{"formula": "BaPdAgGa", "sg": "R3m", "xc": "HSE12s", "θ_D from elastic constants [K]": 180.7}
{"formula": "ZrPdAuSn", "sg": "F-43m", "case": "with the lattice vectors of ZrPdCuSn", "xc": "HSE06", "remark": "doubtful", "mean Fermi speed [10⁵ m/s]": 8.281}
{"formula": "PdNiP", "sg": "P-62m", "xc": "LDA+SOC", "theoretical bandgap energy [eV]": 0.00}
{"formula": "BaCaTiSnO6", "sg": "F-43m", "xc": "MS2", "remark": "doubtful", "reciprocal of the direction-averaged inverse hole effective mass [m_e]": 1.129}